- TiN(111), with a full layer of O in the places of the next N, and H on one O in three, carrying the product of Mo(CO)6 → Mo(CO)5* + CO, reaction Mo(CO)5* + H2 → MoH(CO)5* + H* (with that H on an atom that held the fragment), 0.93 nm² cell: r2SCAN+rVV10 (remark: not checked against measurements; the precursor's own reaction is doubtful; the saddle may be that of another motion) activation barrier (from the adsorbed state) 0.89 eV, transition-state energy (relative to the separated reactants) 0.78 eV